HSE06 run on an O vacancy in a stack of monoclinic HfO2(010) between TiN(001) electrodes with 3.7 more O per nm², 4.3 Å from the electrode's outer plane at interface 1, in the monoclinic HfO2, at a site bonded to 4 Hf, 9.4×10¹³ per cm² (remark: one site in one model; includes a wider rearrangement of the stack; only its sign was checked against measurements) finished: change in n-type Schottky barrier height, ΔSBH_n (positive with rising EWF) = -0.13 eV